Computed values

Cr substituting for Al in Ti4AlN3 [P63/mmc] (25% Cr) was studied in r2SCAN meta-GGA, where its lattice constant a equals 2.978 Å, its cell length c equals 23.43 Å, its average nearest-neighbor distance at the 12-coordinate dopant site equals 2.899 Å and its volume change per atom equals -0.033 %.